Computed values

Calculations on Mo3Ag in Cmmm, No. 65 with DFT-PBEsol yield an incompressibility of 224 GPa. With DFT-HSE06, we obtain for Zn2GaAl3O8 in R-3m, No. 166 (+2.4% (0001) biaxial strain, out-of-plane dimension fixed) a theoretical minimum vertical band gap of 5.101 eV. With DFT-PBEsol, we obtain for GaAl7N4As4 in R3m an E_f of -0.48 eV atom⁻¹. Calculations on Mg3YAu4 in P4/mmm, No. 123 with DFT-r2SCAN yield a density of 10.31 g cm⁻³, a mean nearest-neighbour (NN) spacing of 2.883 Å, a lattice parameter a of 4.732 Å, a c-axis lattice parameter of 6.834 Å and an average Au-site bond length (14 nearest neighbors) of 3.113 Å.